First-principles data

When H₂Mn₂O₃ [P3̄m1] (at the lattice parameters of H₂Zn₂O₃) is calculated with HSE06 hybrid DFT, the maximum atom-resolved spin moment is 4.578 μ_B.
When Ba₃N [Cmme] is calculated with r2SCAN meta-GGA, the formation energy from the elements is -0.31 eV per atom.
We ran PET-MAD-S 1.6 (machine-learned potential) on Hf₂Ti₂BiSb [I4mm] and found that its elastic stiffness constant C44 is 27.43 GPa, its ν_VRH is 0.363, its polycrystalline P-wave velocity is 3.814 km s⁻¹, its aggregate shear-wave velocity V_S is 1.769 km s⁻¹ and its Debye temperature from elastic constants is 216.3 K.
We ran DFT (PBEsol) on Ba2ZrTiO6 [P4/mmm] and found that its threshold energy for strong absorption (10 per micrometer) is 3.028 eV, its reflectivity R(λ = 589 nm) is 20.56 %, its n(589 nm) is 2.658, its Im(ñ) at 589 nm is 0.043, its n(193 nm) is 2.199 and its Im(ñ) at 193 nm is 1.121.
When Cd₂Zn₅S₇ [R3m] is calculated with MACE-MPA-0 (machine-learned potential), the volume per atom is 21.8 Å3/atom.
When MgNiO2 [P4/mmm] is calculated with MACE-MPA-0 (machine-learned potential), the incompressibility is 166 GPa.
When CoCl₃ [R3̄] is calculated with vdW-DF2, the volume per atom is 22.2 Å3/atom.
When LaLu₅IrSe₂ [Amm2] (at the lattice parameters of LaLu₅IrTe₂) is calculated with HSE06 hybrid DFT, the calculated VBM–CBM gap is 0.00 eV.
We ran r2SCAN meta-GGA on Li₂InICl₂ [I4̄2m] and found that its electron effective mass m* is 0.60 m_e.
We ran PBEsol+SOC on MoPt₃ [Pm3̄m] (+0.75% (001) biaxial strain) and found that its near-Fermi-level density of states (DOS, window half-width ≈ 0.2 eV) is 1.169 states/eV per atom, its maximum atom-resolved spin moment is 1.143 μ_B and its largest single-atom μ_orb (magnitude) is 0.031 μ_B.
We ran r2SCAN meta-GGA on NaLiGeTeO₆ [R3] and found that its formation energy from the elements is -1.77 eV per atom.
When V₅CoGe₂ [P4̄m2] is calculated with r2SCAN meta-GGA, the formation energy from the elements is -0.35 eV per atom.
When Ag₂SnTe₃ [Cmc2₁] is calculated with HSE06 hybrid DFT, the calculated minimum direct energy gap is 0.585 eV.
When Cd3WN4 [I-42m] is calculated with DFT (PBEsol), the G_H is 39.05 GPa, the modulus of elasticity (Hill average) is 106.5 GPa, the elastic stiffness constant C11 is 170.1 GPa, the elastic stiffness constant C12 is 110.1 GPa and the elastic stiffness constant C13 is 111.3 GPa.
We ran HSE06 hybrid DFT on Y₃NbO₇ [Pnma] and found that its calculated VBM–CBM gap is 4.63 eV.
When WPd2Au [R-3m] is calculated with DFT (PBEsol), the wavenumber of the lowest-lying optical phonon at the Brillouin zone centre (negative if imaginary) is 51.59 cm⁻¹.
We ran DFT (PBEsol) on MgZn₅S₄Se₂ [P3m1] (under 3 GPa) and found that its volume per atom is 20.0 Å3/atom.
We ran DFT (PBEsol) on Ti₂V₂C₃ [R3m] (-1% (0001) biaxial strain) and found that its calculated VBM–CBM gap is 0.00 eV.
When RbTlLi2Cd2Te4 [C222] is calculated with MN12-SX, the calculated minimum direct energy gap is 2.313 eV.
We ran r2SCAN meta-GGA on RbPaF₆ [Cmme] (remark: doubtful) and found that its electron effective mass m* is 7.06 m_e.
We ran r2SCAN meta-GGA on CsPbI3 [Cmcm] (-0.8% biaxial strain in the (001) plane) and found that its threshold energy for strong absorption (10 per micrometer) is 2.940 eV, its reflectivity R(λ = 589 nm) is 17.37 %, its n(589 nm) is 2.429, its Im(ñ) at 589 nm is 0.000, its n(193 nm) is 1.823 and its Im(ñ) at 193 nm is 0.642. In the lab, unstrained CsPbI3 (phase not stated) shows a refractive index of 2.46 (at 435 nm).
When Cu₅SnPb [P4/mmm] is calculated with PET-OMat-S (machine-learned potential), the G_H is 16.44 GPa, the modulus of elasticity (Hill average) is 46.16 GPa, the elastic stiffness constant C11 is 88.19 GPa, the elastic stiffness constant C12 is 81.79 GPa, the elastic stiffness constant C13 is 65.54 GPa and the elastic stiffness constant C33 is 123.0 GPa.
When AgSn [R3̄m] is calculated with r2SCAN meta-GGA, the ρ is 8.603 g/cm3, the mean nearest-neighbor separation is 2.953 Å, the lattice parameter a is 3.373 Å, the c is 13.32 Å and the min. NN distance for Sn is 2.953 Å.
We ran HSEsol on NiOF₃ [C2/m] (remark: doubtful: the run may have ended in a false, metastable or unconverged electronic or spin state) and found that its maximum atom-resolved spin moment is 1.163 μ_B.
When TiMnPtAl [F4̄3m] is calculated with rSCAN, the calculated minimum direct energy gap is 0.616 eV.
We ran DD-r²SCANH on C₁₈H₁₄N₂S₄ [P2₁/c] (-0.5% (100) biaxial strain) and found that its calculated minimum direct energy gap is 4.048 eV.
When In₃PAsSb [Pm] (-1.2% axial strain in the [100] direction) is calculated with r2SCAN meta-GGA, the reflectivity R(λ = 589 nm) is 38.68 %, the n(589 nm) is 4.006, the n(193 nm) is 1.055 and the Im(ñ) at 193 nm is 2.345.
We ran HSE06 hybrid DFT on Mg₂CuAu₃Zn₁₀ [Cm] and found that its calculated VBM–CBM gap is 0.00 eV.
We ran rSCAN on MnN₂O₂ [P3̄m1] and found that its maximum atom-resolved spin moment is 2.968 μ_B.
When Hf₂PdN [Cmcm] ([100] axis strained by +3%, remaining dimensions unchanged) is calculated with r2SCAN meta-GGA, the mean nearest-neighbor separation is 2.380 Å, the shortest bond length from Pd to its first coordination sphere is 2.705 Å and the distance from palladium to the furthest atom in its first coordination sphere is 3.402 Å.
We ran MACE-MPA-0 (machine-learned potential) on HfNb₃Si₂Ge₂ [Pm] (shear strain of +2.4% between the [001] and [010] directions) and found that its strain energy per atom is 3.787 meV/atom and its stress in shear is 3.069 GPa.
We ran HSE06 hybrid DFT on CuInSnTeSe₃ [P1] and found that its distance from copper to the furthest atom in its first coordination sphere is 2.617 Å.